NaZnAsO4 (space group I-4), (100) surface, 12.8 Å film by DFT-PBEsol → E_vac − E_CBM 4.39 eV